According to EV93, a neutral niobium vacancy in NbSi2Ti2 in P4/mbm, No. 127 (30-site supercell) has an electronic DOS in a window of about ±0.4 eV centered on the Fermi energy of 0.607 states/eV per atom.
At the PBEsol+D3 level, NiAs-type AlAs in P6_3/mmc, No. 194 shows an electronic DOS in a window of about ±0.4 eV centered on the Fermi energy of 0.228 states/eV per atom.
At the HSE06 level, an arsenic substitutional on germanium in AuBaGe in P2_13, No. 198 (sublattice concentration 1/8) shows an electronic DOS in a window of about ±0.4 eV centered on the Fermi energy of 0.378 states/eV per atom.
At the r2SCAN level, a neutral phosphorus vacancy in CaPPt3 in Pm, No. 6 (30-site supercell) shows an electronic DOS in a window of about ±0.4 eV centered on the Fermi energy of 0.325 states/eV per atom.
At the PBEsol level, a neutral Pr vacancy in PrRu2Ge2 in I4/mmm (25-atom cell) shows an electronic DOS in a window of about ±0.4 eV centered on the Fermi energy of 1.375 states/eV per atom, a degree of spin polarisation around E_F of 59.87 %, a net spin magnetisation per cell of 8.212 Bohr magnetons and a maximum spin magnetic moment on a single atom of 2.034 Bohr magnetons.
According to PBEsol, AlAu2LaZn in F222, No. 22 has an electronic DOS in a window of about ±0.4 eV centered on the Fermi energy of 0.626 states/eV per atom, a Hill-averaged shear modulus G_H of 12.89 GPa, a Hill Young's modulus E_H of 37.11 GPa, a ν (Hill average) of 0.439, an isotropic aggregate V_P of 3.422 km s⁻¹ and a polycrystalline shear wave velocity of 1.128 km s⁻¹.
At the PBEsol level, Al4Cu4La3 in I-43m, No. 217 shows an electronic DOS in a window of about ±0.4 eV centered on the Fermi energy of 0.482 states/eV per atom.
According to rVV10, MoNbSe6W in Cm, No. 8 has an electronic DOS in a window of about ±0.4 eV centered on the Fermi energy of 0.412 states/eV per atom.
At the HSE06 level, a neutral Cu vacancy in TiCuSb in I4/mmm (30-atom cell) shows an electronic DOS in a window of about ±0.4 eV centered on the Fermi energy of 0.435 states/eV per atom.
At the rSCAN level, a neutral magnesium vacancy in Mg2Pt3Si in R-3m, No. 166 (24-site supercell) shows an electronic DOS in a window of about ±0.4 eV centered on the Fermi energy of 0.265 states/eV per atom.
According to PBEsol, PtTi4Zr in Cmmm, No. 65 has an electronic DOS in a window of about ±0.4 eV centered on the Fermi energy of 1.245 states/eV per atom and a mixing energy relative to Ti5Pt and Zr5Pt in the Cmmm structure of 4.815 meV/atom.
At the rev-vdW-DF2 level, a neutral germanium-on-platinum antisite in skutterudite Ge12LaPt4 (34-site supercell) shows an electronic DOS in a window of about ±0.4 eV centered on the Fermi energy of 0.392 states/eV per atom.
At the GFN1-xTB (tight binding) level, a neutral silicon vacancy (site 8 of 15) in Si15Sn in P3m1, No. 156 (64-site supercell) shows an electronic DOS in a window of about ±0.4 eV centered on the Fermi energy of 0.161 states/eV per atom.
According to PBEsol, AgCoCu in C2/m, No. 12 has an electronic DOS in a window of about ±0.4 eV centered on the Fermi energy of 0.807 states/eV per atom, a degree of spin polarisation around E_F of -55.22 % and a maximum spin magnetic moment on a single atom of 1.623 Bohr magnetons.
At the r²SCAN+D4 level, an aluminum substitutional on zinc (site 3 of 5) in AgBa2Zn7 in P-4m2, No. 115 (sublattice concentration 1/28) shows an electronic DOS in a window of about ±0.4 eV centered on the Fermi energy of 0.560 states/eV per atom.
According to SG4, S substituting for P in Ca2Ni4PAs3 in P-4m2 (1 in 4) has an electronic DOS in a window of about ±0.4 eV centered on the Fermi energy of 0.566 states/eV per atom.
According to vdW-DF3-opt1, Cu2NiRu6 in Immm, No. 71 has an electronic DOS in a window of about ±0.4 eV centered on the Fermi energy of 0.877 states/eV per atom.
At the HSE06 level, Sr2Rh4ZnSn3 in P-4m2 shows an electronic DOS in a window of about ±0.4 eV centered on the Fermi energy of 0.363 states/eV per atom, a Hill-averaged shear modulus G_H of 31.63 GPa, a Hill Young's modulus E_H of 85.87 GPa, an elastic modulus C11 of 143.6 GPa, an elastic modulus C12 of 61.84 GPa and an elastic modulus C13 of 90.03 GPa.
According to HSE03, a bismuth substitutional on titanium in GaNTi2 in P6_3/mmc, No. 194 (sublattice concentration 1/16) has an electronic DOS in a window of about ±0.4 eV centered on the Fermi energy of 0.375 states/eV per atom.
At the vdW-DF2 level, an yttrium substitutional on scandium in LaScZn4 in F-43m, No. 216 (sublattice concentration 1/4) shows an electronic DOS in a window of about ±0.4 eV centered on the Fermi energy of 0.681 states/eV per atom.
At the WC level, a tungsten substitutional on titanium (13-fold site) in FeIn2Ti6 in P-62m, No. 189 (sublattice concentration 1/18) shows an electronic DOS in a window of about ±0.4 eV centered on the Fermi energy of 1.177 states/eV per atom.
According to PBEsol, CuSrZn3 in C2/c, No. 15 has an electronic DOS in a window of about ±0.4 eV centered on the Fermi energy of 0.524 states/eV per atom.
At the PBEsol level, a neutral Au vacancy (site 3 of 5) in PtAu15 in P-6m2 (32-atom cell) shows an electronic DOS in a window of about ±0.4 eV centered on the Fermi energy of 0.339 states/eV per atom.
At the PBEsol level, a neutral nickel-on-iron antisite in Fe4Ni5Rh4 in P-1, No. 2 (26-site supercell) shows an electronic DOS in a window of about ±0.4 eV centered on the Fermi energy of 1.200 states/eV per atom, a degree of spin polarisation around E_F of -13.76 %, a net spin magnetisation per cell of 29.23 Bohr magnetons and a maximum spin magnetic moment on a single atom of 2.794 Bohr magnetons.